Calculated properties

Calculations on the (100) facet of Sr-Mg-Pt-Zn compound SrMgPt2Zn (#119) (8.3 Å film) with HSE yield a calculated energy gap of 0.00 eV.
Calculations on the (110) facet of Y-Ru-Cu compound Y4RuCu3 (#123) (12.0 Å film) with HSE yield a calculated energy gap of 0.00 eV.
With r²SCAN+rVV10, we obtain for a sheet of ScInS3 (Cmc21) (2 layers) a calculated energy gap of 2.30 eV.
With vdW-DF3-opt2, we obtain for Sc4P3S (#65) a calculated energy gap of 0.00 eV.
Calculations on a Zr2N2O(100) slab (#12) (15.6 Å film) with HSE yield a calculated energy gap of 2.16 eV.
With HSE, we obtain for the (11-20) facet of Ba-Rh-Ni compound Ba2RhNi2 (#166) (6.3 Å film) a calculated energy gap of 0.00 eV.
Calculations on the scandium tin germanide ScSnGe2 (#63) with r²SCAN yield a calculated energy gap of 0.00 eV.
With HSE, we obtain for the (100) facet of Fe-Co-Pt compound FeCo2Pt (#119) (3.6 Å film) a calculated energy gap of 0.00 eV.
Calculations on Zr2CoGe2 (C2/m) with HSE yield a calculated energy gap of 0.00 eV.
Calculations on a (110) film of HgSb2 (about 10 Å thick, with Bi for the outermost Sb) with HSE yield a calculated energy gap of 0.00 eV.
With HSE, we obtain for ordered Mg0.25Cd0.75B2 (#191) a calculated energy gap of 0.00 eV.
Calculations on the W-Ir compound WIr3 (#59) with HSE yield a calculated energy gap of 0.00 eV.
Calculations on the (100) facet of W-Mo-Cr compound WMoCr (#129) (9.1 Å film) with GGA-PBEsol yield a calculated energy gap of 0.00 eV.
Calculations on a Sc5GeS5(100) slab (#12) (11.0 Å film) with LDA yield a calculated energy gap of 0.00 eV.
With HSE, we obtain for the (101) facet of V-Au compound V8Au (#139) (11.6 Å film) a calculated energy gap of 0.00 eV.
With GGA-PBEsol, we obtain for Ti5Ta (P-62m) a calculated energy gap of 0.00 eV.
With HSE, we obtain for the ruthenium chromium phosphide RuCrP2 (#26) a calculated energy gap of 0.00 eV.
With HSE12, we obtain for the Y-Sc-Ag-Cu compound YScAgCu (#216) a calculated energy gap of 0.00 eV.
Calculations on a Hg3SSe2(100) slab (#36) (12.8 Å film) with HSE yield a calculated energy gap of 1.17 eV.
Calculations on the gadolinium phosphide GdP5 (#11) with GGA-PBEsol yield a calculated energy gap of 0.00 eV.
Calculations on Zr4AlC2Sb (#187) with HSE yield a calculated energy gap of 0.00 eV.
Calculations on a Pb4O2SBr2(010) slab (#12) (8.1 Å film) with HISS yield a calculated energy gap of 3.16 eV.
Calculations on Nb3V4Sn2 (P-3m1) with HSE yield a calculated energy gap of 0.00 eV.
With HSE, we obtain for the (100) surface of Sc2Co2Si (C2/c) (12.7 Å film) a calculated energy gap of 0.00 eV.
With HSE03, we obtain for the (11-20) facet of Ru-Pt-Ni-Al compound Ru2PtNiAl4 (#166) (8.4 Å film) a calculated energy gap of 0.00 eV.
Calculations on ordered Hf0.25Zr0.75Se2 (#1) with HSE yield a calculated energy gap of 1.33 eV.
With HSE, we obtain for a thin film exposing the (10-10) face of Mg-Zr-Al compound MgZrAl (about 14 Å thick (on the ordered crystal's own axes), with Ga for the outermost Al) a calculated energy gap of 0.00 eV.
With GGA-PBEsol, we obtain for the (001) facet of scandium iron silicide ScFe4Si2 (#136) (5.6 Å film) a calculated energy gap of 0.00 eV.
With HISS, we obtain for a MoGeSi(100) slab (#129) (5.1 Å film) a calculated energy gap of 0.00 eV.
With HSE12s, we obtain for the yttrium iridium gallium silicide YIr2GaSi (#129) a calculated energy gap of 0.00 eV.
With HSE, we obtain for an InGa2P2Sb(010) slab (#8) (8.2 Å film) a calculated energy gap of 1.73 eV.
Calculations on the (110) facet of gold nickel antimonide AuNiSb (#216) (8.5 Å film) with HSE yield a calculated energy gap of 0.00 eV.